Crystal; Symmetry; Case; Method; Remark; Result
cubic perovskite KNbO3; -; +3% strain along [001], no Poisson relaxation; PET-OMAD-S (machine-learned potential); -; "energy difference ΔE with respect to the unstrained lattice 12.64 meV per atom; uniaxial tensile stress (negative in compression) 10.15 GPa"
orthorhombic Mn5Pt; Cmmm, orthorhombic; -; MACE-MPA-0 (machine-learned potential); -; bulk modulus B 97 GPa
Sn3P4; P-43m; +0.8% biaxial strain in the (111) plane; DFT (PBEsol); -; average volume per atom 24.5 Å³ per atom
trigonal Tl2CrF6; P-3m1, trigonal; -; TM; doubtful: the cell isn't fully relaxed; average volume per atom 14.7 Å³ per atom